Computed values

1. a-SiO2/largely crystalline HfO2 with a mixed YO_x–WO_x layer (75% Y, 25% W): r2SCAN with HSE06's opening (remark: a learned potential made the glass) computed band gap of the slab 4.248 eV
2. trigonal GeO2 (10-11) covered by fcc Ni (110): r2SCAN+rVV10 minimum interfacial distance 1.92 angstrom, interfacial dipole shift -0.78 eV
3. Tb0.6Si0.4O1.7–4H-SiC interface: r2SCAN with hybrid band edges (remark: a learned potential made the glass; 4f levels left out) valence band offset (barrier for holes from the semiconductor into the insulator) 2.455 eV
4. Ir2Si/Si (001) metal-semiconductor junction, with interfacial Ge: r2SCAN with HSE06 band edges (remark: this method failed its lab check) n-type Schottky barrier 0.67 eV, p-type Schottky barrier 0.45 eV
5. P63/mcm Ta5N6(10-10) on P4/nmm WO3(001): r2SCAN+rVV10 with HSE06 band edges (remark: this method failed a lab check: a barrier's change between two metals on one substrate) n-type Schottky barrier -0.89 eV, p-type Schottky barrier 2.55 eV
6. β-BaB2O4 (11-20) grown on hexagonal LaSeF (0001): r2SCAN+rVV10 with HSE06 band edges VBM of the film relative to the substrate -2.69 eV, CBM of the film relative to the substrate 1.58 eV
7. tetragonal La2O2Te (102) grown on orthorhombic BaTiO3 (100): r2SCAN+rVV10 with HSE06 band edges VBM of the film relative to the substrate 2.62 eV, CBM of the film relative to the substrate 1.72 eV
8. P42/nmc HfO2(100) on F-43m BP(110): r2SCAN+rVV10 with HSE06 band edges VBM of the film relative to the substrate -2.58 eV, CBM of the film relative to the substrate 1.77 eV